Task: estimate the PET-OMAD-S (machine-learned potential) result for the (001) surface plane of hafnium platinum germanide (HfPtGe) (space group Pnma) (d_slab = 7.6 Å).
Answer: surface energy 2.0 J/m2

Task: estimate the r2SCAN result for the (11-20) surface of PdNiIn2Bi (space group P3m1) (4.5 Å film).
Answer: surface energy 0.6 J/m2

Q: What does PET-OMAD-S (machine-learned potential) give for an intermetallic Ta₂Ru₃IrAl₂(110) slab (space group P4mm) (d_slab = 10.8 Å)?
A: The surface energy is 2.3 J/m2.

Q: What does PET-OMat-S (machine-learned potential) give for the (110) surface of ZrNiBi (space group F-43m) (4.4 Å film)?
A: The surface energy is 0.9 J/m2.

Task: estimate the MS-PBEl result for the (100) surface of ZnP2 (space group Pna21) (18.4 Å film) (remark: doubtful: it includes the strain energy of another functional's geometry).
Answer: surface energy 0.5 J/m2

Task: estimate the vdW-DF-cx result for an intermetallic PdCu₂Al(110) slab (space group F4̄3m) (d_slab = 8.3 Å) (remark: doubtful: it includes the strain energy of another functional's geometry).
Answer: surface energy 1.9 J/m2

Task: estimate the r2SCAN result for an intermetallic Pd₂Au₂Ag₃(110) slab (space group C2/m) (d_slab = 7.3 Å).
Answer: surface energy 1.4 J/m2

Task: estimate the AM05 result for the (110) surface plane of magnesium ruthenium rhodium silicide (MgRuRhSi) (space group F4̄3m) (d_slab = 8.4 Å) (remark: doubtful: it includes the strain energy of another functional's geometry).
Answer: surface energy 2.1 J/m2

Q: What does r2SCAN give for a Cd₅S₂Se₂Te(010) slab (space group Cm) (d_slab = 6.4 Å)?
A: The surface energy is 0.4 J/m2.

Q: What does PBEsol give for an intermetallic Fe₄CoAl₂(0001) slab (space group R3̄m) (d_slab = 11.5 Å)?
A: The surface energy is 3.2 J/m2.

Task: estimate the r2SCAN+SOC result for an intermetallic CaPtPdIn(110) slab (space group F4̄3m) (d_slab = 4.7 Å).
Answer: surface energy 0.6 J/m2

Task: estimate the HISS+SOC result for a CdZn₂Se₂Te(112̄0) slab (space group P3m1) (d_slab = 6.3 Å) (remark: doubtful: it includes the strain energy of another functional's geometry).
Answer: surface energy 0.4 J/m2

Task: estimate the HSE06 result for the (0001) surface of Cu3Al (space group P63/mmc) (8.4 Å film) (remark: doubtful: it includes the strain energy of another functional's geometry).
Answer: surface energy 1.3 J/m2

Task: estimate the PBEsol result for an intermetallic SrPd₂ZnAl(100) slab (space group I4̄m2) (d_slab = 6.3 Å).
Answer: surface energy 1.1 J/m2

Q: What does LDA give for the (101̄0) surface plane of yttrium platinum aluminum silicide (Y₃PtAl₃Si₂) (space group P6̄2m) (d_slab = 5.9 Å) (remark: doubtful: it includes the strain energy of another functional's geometry)?
A: The surface energy is 1.5 J/m2.

Q: What does PET-OMAD-S (machine-learned potential) give for an intermetallic YCuPb(101̄0) slab (space group P6₃mc) (d_slab = 3.9 Å)?
A: The surface energy is 1.2 J/m2.

Q: What does PET-MAD-S 1.6 (machine-learned potential) give for the (001) surface of RbInPo (space group Cmcm) (5.5 Å film)?
A: The surface energy is 0.3 J/m2.

Task: estimate the r2SCAN result for a SnGe₈C(112̄0) slab (space group R3m) (d_slab = 7.9 Å).
Answer: surface energy 0.8 J/m2

Task: estimate the EAM (force field) result for an intermetallic Co₃PdNi₃(100) slab (space group I4mm) (d_slab = 3.8 Å).
Answer: surface energy 2.1 J/m2

Q: What does r2SCAN give for an intermetallic Y₃AuZn₂(112̄0) slab (space group P3̄m1) (d_slab = 7.5 Å)?
A: The surface energy is 1.1 J/m2.

Task: estimate the LDA result for an intermetallic Ni₂AuAgSn₄(010) slab (space group C2/m) (d_slab = 10.2 Å) (remark: doubtful: it includes the strain energy of another functional's geometry).
Answer: surface energy 1.3 J/m2

Q: What does PET-OMAD-S (machine-learned potential) give for the (100) surface plane of yttrium scandium nitride (YSc₂N₃) (space group Pmmn) (d_slab = 6.5 Å)?
A: The surface energy is 2.4 J/m2.

Q: What does HSE06 give for the (010) surface of TlI3 (space group Pnma) (15.5 Å film)?
A: The surface energy is 0.0 J/m2.

Task: estimate the r2SCAN result for the (11-20) surface of NiAg2Cu4 (space group R3m) (6.6 Å film).
Answer: surface energy 1.3 J/m2

Task: estimate the r2SCAN+D3(BJ)+SOC result for the (110) surface of ScHfN2 (space group P4/mmm) (6.7 Å film) (remark: doubtful: it includes the strain energy of another functional's geometry).
Answer: surface energy 2.0 J/m2

Q: What does LAK give for an IrAsTe(001) slab (space group P2₁/c) (d_slab = 15.5 Å) (remark: doubtful: it includes the strain energy of another functional's geometry)?
A: The surface energy is 0.8 J/m2.

Q: What does mBEEF give for an intermetallic TaRh₆Pt₅(010) slab (space group Cmmm) (d_slab = 11.6 Å) (remark: doubtful: it includes the strain energy of another functional's geometry)?
A: The surface energy is 2.0 J/m2.

Q: What does SevenNet-l3i5 (machine-learned potential) give for the (110) surface of NbPd2 (space group I4/mmm) (7.1 Å film)?
A: The surface energy is 1.2 J/m2.

Q: What does MACE-MPA-0 (machine-learned potential) give for an intermetallic Ru₃CoNi₂(010) slab (space group Cm) (d_slab = 7.8 Å)?
A: The surface energy is 2.5 J/m2.

Q: What does HSE06 give for an intermetallic Ir₃CuZn₄(100) slab (space group I4/mmm) (d_slab = 10.5 Å) (remark: doubtful: it includes the strain energy of another functional's geometry)?
A: The surface energy is 1.8 J/m2.

Task: estimate the LDA result for a Pd₄Ni₂Ge₂Si(010) slab (space group Amm2) (d_slab = 16.3 Å) (remark: doubtful: it includes the strain energy of another functional's geometry).
Answer: surface energy 1.9 J/m2

Task: estimate the r2SCAN result for an intermetallic Sn₂HgBi₂(100) slab (space group P4/mbm) (d_slab = 8.6 Å).
Answer: surface energy 0.2 J/m2